triclinic W2Sn2Te3S5 (space group P1)
functional: HSE
remark: doubtful: it includes the strain energy of another functional's geometry
energy of mixing from WSnTe4 and WSnS4 in the Cm structure: 0.234 meV/atom